Computed values

## surface-fluorinated monoclinic HfO2(001) bearing 7.6 bridging fluorine atoms per square nanometer, surface Hf atom (bonded to 4 O and 2 F, and to F of the adsorbate; 1.1 Å below the adsorbate-free surface's top heavy atom; one of 2 alike) beside reacted hexafluorobutadiene (split into C4F5 (on Hf and O) and F (on Hf)), coverage 0.95 per nm²
r2SCAN on r2SCAN+rVV10 geometries results
remark: one of several forms of this termination; the surface is metastable, as it has a lower form; other products may be lower
ground-state Bader charge of Hf: 2.67 e
Bader atomic charge q(Hf) in the core-hole final state, hole charge counted: 2.84 e
range of initial-state Hf 4f7/2 core-level shifts among like atoms (max − min): 0.21 eV